O2 S1 Se1 Sr2 Zn2 (No. 156), lithium-for-zinc substitution, Wyckoff position 1c at (2/3, 1/3, 0.26) by r2SCAN with HSE06 band edges (remark: further charges may be stable) → (0/-) defect level above the top of the valence band 0.40 eV, (0/-) defect level below the bottom of the conduction band 2.70 eV
ordered MgTe₀.₇₅S₀.₂₅ (No. 31), terbium-for-magnesium substitution, 4b (0.23, 0.68, 0.0) by r2SCAN+rVV10 with HSE06 band edges (remark: further charges may be stable) → free-to-bound emission linewidth at room temperature (hole capture in charge state 0) 0.30 eV